Simulation summary

| Formula | Theory | Remark | Result |
|---|---|---|---|
| isolated Zr adatom on clean Ta-terminated θ-TaN(0001) | RPBE | the same calculation in r2SCAN+rVV10 missed its lab check on barriers | lowest-barrier direction's hop activation energy 0.203 eV |
| isolated Ru adatom on 2 ML of pseudomorphic Ag on Pt(111) | PBEsol | not checked against measurements; the added element's arrangement is assumed | lowest-barrier direction's hop activation energy 0.035 eV |
| Ni_1 on Zn(0001) | RPBE | the same calculation in r2SCAN+rVV10 missed its lab check on barriers; the adatom is partly embedded, or the surface buckles under it | lowest-barrier direction's hop activation energy 0.107 eV; exchange-mechanism migration barrier of the adatom at the surface 0.498 eV |
| single Mn atom adsorbed on Ir(111) at a biaxial strain of −3% | r²SCAN+rVV10 | not checked against measurements | lowest-barrier direction's hop activation energy 0.149 eV |
| isolated Co adatom on Cu(111) with 25% Ti in the top layer | PBEsol | not checked against measurements; the adatom is metastable, as it's lower once it enters or rearranges the surface; functionals disagree on its spin; the added element's arrangement is assumed | lowest-barrier direction's hop activation energy 0.577 eV; exchange-mechanism migration barrier of the adatom at the surface 0.878 eV |
| single Pt atom adsorbed on Ag(111) at a biaxial strain of −3% | RPBE | not checked against measurements | lowest-barrier direction's hop activation energy 0.047 eV |
| single Ta atom adsorbed on Co(0001) at a biaxial strain of −1.5% | RPBE | not checked against measurements | lowest-barrier direction's hop activation energy 0.263 eV |
| a single Ga adatom on bare NiSi(010), in the setting Pnma, whose b is the shortest axis | RPBE | the same calculation in r2SCAN+rVV10 missed its lab check on barriers; probably depends on the cell's size; the thin slab distorts; the surface is metastable, as it has a lower form | lowest-barrier direction's hop activation energy 0.499 eV; E_a for hopping along the second-fastest diffusion direction 0.817 eV |